HSE06 gives an O vacancy with added H near the interface of SiO2 on the polar faces of GaN (2.5 Å into the amorphous SiO2 from interface 1, the Ga face, (0001), of GaN against SiO2) (remark: one site in one model; this method missed its lab check) an isotropic Ga-69 hyperfine coupling of the atom with the most spin (charge state 0) of 3251.5 MHz.

HSE06 gives O on N's site with added H near the interface of Al2SiO5 on GaN(0001) (at a depth of 4.1 Å in GaN, measured from interface 1 between its Ga face (0001) and Al2SiO5) (remark: one site in one model; this method missed its lab check) an isotropic Ga-69 hyperfine coupling of the atom with the most spin (charge state +1) of 2968.5 MHz.